Computed values

Within LDA, hexagonal HfMoN₂ (P6̄m2, hexagonal) is found to have a density of states within about 0.4 eV of the Fermi energy of 0.544 states/eV per atom. Within r²SCAN, trigonal TaMoN₂ (P3, trigonal) is found to have a density of states within about 0.4 eV of the Fermi energy of 0.498 states/eV per atom. A Ga_Ti center in cubic Sc₃TiN₄ (Pm3̄m, cubic) (1/4 substitution) was studied in GGA-PBE, where its density of states within about 0.4 eV of the Fermi energy equals 0.176 states/eV per atom. A neutral Si vacancy (site 4 of 7) in Ta2W2GeSi7 (Cm) (36-atom cell) was studied in GGA-PBE, where its density of states within about 0.4 eV of the Fermi energy equals 0.276 states/eV per atom. W substituting for Fe in hcp Fe (P63/mmc) (4.17% W) was studied in revPBE (remark: doubtful), where its density of states within about 0.4 eV of the Fermi energy equals 1.349 states/eV per atom. Within LDA, P substituting for S in TaWSSe3 (P3m1) (1 in 4) is found to have a density of states within about 0.4 eV of the Fermi energy of 0.395 states/eV per atom. Within LDA, tetragonal Ba₂TiNbO₆ (P4/mmm, tetragonal) is found to have a density of states within about 0.4 eV of the Fermi energy of 0.222 states/eV per atom. Within GGA-PBE, a Ge_Al center in rhombohedral ruthenium monoaluminide (R3̄m, rhombohedral) (-1.5% biaxial strain in the (111) plane, 1/16 doping) is found to have a density of states within about 0.4 eV of the Fermi energy of 0.681 states/eV per atom. cubic Nb₃In (Pm3̄n, cubic) was studied in WC, where its density of states within about 0.4 eV of the Fermi energy equals 1.352 states/eV per atom. A Ta_Mo center in cubic molybdic anhydride (Pm3̄m, cubic) (1/8 substitution) was studied in PBE+rVV10L (remark: doubtful), where its density of states within about 0.4 eV of the Fermi energy equals 0.227 states/eV per atom. Within r²SCAN, a vanadium-for-W substitution in trigonal WMo₃N₄ (P3̄m1, trigonal) (1/4 substitution) is found to have a density of states within about 0.4 eV of the Fermi energy of 0.401 states/eV per atom. A neutral Ga_Te center in tetragonal Zr₂GaBiTe₂ (P4̄m2, tetragonal) (cell size N_atoms = 24) was studied in optB86b-vdW, where its density of states within about 0.4 eV of the Fermi energy equals 0.339 states/eV per atom. Li3InGa (R3m) was studied in GGA-PBEsol, where its density of states within about 0.4 eV of the Fermi energy equals 0.193 states/eV per atom. A Te_Bi center in rhombohedral Ga₂SbBi (R3m, rhombohedral) (25% Te-doped) was studied in optB86b-vdW, where its density of states within about 0.4 eV of the Fermi energy equals 0.182 states/eV per atom. An Al_Si center (site 4 of 4) in triclinic SiSn (P1, triclinic) (1/16 substitution) was studied in r²SCAN, where its density of states within about 0.4 eV of the Fermi energy equals 0.111 states/eV per atom. Within r²SCAN, rhombohedral MoAl₅ (R3̄c, rhombohedral) is found to have a density of states within about 0.4 eV of the Fermi energy of 0.237 states/eV per atom. A Ni_Si center (site 8 of 8) in monoclinic Hf₄ZrTi₂IrSi₈ (Pm, monoclinic) (1/16 substitution) was studied in optB88-vdW, where its density of states within about 0.4 eV of the Fermi energy equals 0.443 states/eV per atom. Within GGA-PBE, orthorhombic Si₃GeSn₂ (Imm2, orthorhombic) is found to have a density of states within about 0.4 eV of the Fermi energy of 0.132 states/eV per atom. Mn substituting for Hf in HfNb2 (P-3m1) (16.7% Mn) was studied in r²SCAN, where its density of states within about 0.4 eV of the Fermi energy equals 1.212 states/eV per atom. Pb substituting for Nb in VNbCN (P3m1) (25% Pb) was studied in GGA-PBE, where its density of states within about 0.4 eV of the Fermi energy equals 0.512 states/eV per atom. Within PW91, a neutral Snᵢ center in cubic SnGe (F4̄3m, cubic) (cell size N_atoms = 32) is found to have a density of states within about 0.4 eV of the Fermi energy of 0.232 states/eV per atom. HfTiN2 (P2/m) was studied in GGA-PBEsol, where its density of states within about 0.4 eV of the Fermi energy equals 0.412 states/eV per atom. Within GGA-PBEsol, a neutral P_Co center in cubic cobalt triphosphide (Im3̄, cubic) (cell size N_atoms = 32) (remark: doubtful) is found to have a density of states within about 0.4 eV of the Fermi energy of 0.232 states/eV per atom. Within GGA-PBEsol, a neutral v_Al center in tetragonal AlCu (P4/mmm, tetragonal) (cell size N_atoms = 32) is found to have a density of states within about 0.4 eV of the Fermi energy of 0.280 states/eV per atom. Within r²SCAN, cubic niobium-three-tin (remark: doubtful) is found to have a density of states within about 0.4 eV of the Fermi energy of 1.006 states/eV per atom. A neutral Sᵢ center in hexagonal TiMo₃S₈ (P6̄m2, hexagonal) (cell size N_atoms = 36) was studied in GFN1-xTB (tight binding), where its density of states within about 0.4 eV of the Fermi energy equals 0.267 states/eV per atom. Within AM05, a Ta_Ti center in orthorhombic TiNiSi₂ (Pmmm, orthorhombic) (25% Ta doping, +1.5% biaxial strain in the (010) plane ({110} in the parent tetragonal cell)) is found to have a density of states within about 0.4 eV of the Fermi energy of 0.502 states/eV per atom. A Mn_Fe center in CsCl-type iron rhodium (25% Mn-doped) was studied in GGA-PBEsol, where its density of states within about 0.4 eV of the Fermi energy equals 0.939 states/eV per atom, its degree of spin polarisation around E_F equals -31.11 %, its total spin magnetic moment of the cell equals 17.27 Bohr magnetons and its maximum local spin moment equals 3.517 Bohr magnetons. Within GGA-PBEsol, trigonal CoPd₃Ag₅Sn₃ (P3m1, trigonal) is found to have a density of states within about 0.4 eV of the Fermi energy of 0.571 states/eV per atom, a degree of spin polarisation around E_F of -44.30 % and a maximum local spin moment of 1.661 Bohr magnetons. A neutral v_Li center in tetragonal LiFeP (P4/nmm, tetragonal) (cell size N_atoms = 24) was studied in GGA-PBEsol, where its density of states within about 0.4 eV of the Fermi energy equals 0.702 states/eV per atom. Within GGA-PBEsol, a P_C center in tetragonal dititanium carbide (I4₁/amd, tetragonal) (1/8 substitution) is found to have a density of states within about 0.4 eV of the Fermi energy of 0.594 states/eV per atom. Within r²SCAN, trigonal PtPdSi (P31m, trigonal) is found to have a density of states within about 0.4 eV of the Fermi energy of 0.187 states/eV per atom.